At the LDA+U level, ZnSnO₃ (zinc metastannate) (space group R32) (at 7.5 GPa) shows a mean electron mass of 0.22 m_e.